Calculated properties

a-La$_{2}$Hf$_{2}$O$_{7}$, reaction Hf-O + NH3 → Hf-NH2 + H-O of one molecule with one Hf-O bond, molecule-free reference, representative r(Hf–O) = 2.02 Å, attacked Hf bonded to 6 O, leaving O to 2 Hf and 1 La at 104° and 138° to the bond by r2SCAN+rVV10 (remark: a learned potential made the glass) → Bader charge of the attacked Hf 2.62 e, Bader charge of the leaving O -1.32 e